Computed values

When Pt on the C site in 4H-CSi (Wyckoff site 2a, coordination number 4 with Si ligands, mean distance 1.89 Å, optimal growth conditions for this dopant, elemental-referenced chemical potentials -0.93 eV (Pt) and -0.14 eV (C)) is calculated with r2SCAN with HSE06 band edges (remark: not converged with the cell's size; not checked against measurements), the E_f(q = +2, EF = E_VBM) is 1.52 eV, the E_f(q = +1, EF = E_VBM) is 3.61 eV, the E_f(q = 0, EF = E_VBM) is 5.99 eV, the E_f(q = -1, EF = E_VBM) is 9.20 eV, the E_f(q = -2, EF = E_VBM) is 12.87 eV and the defect formation energy E^f for a mid-gap Fermi level is 4.66 eV.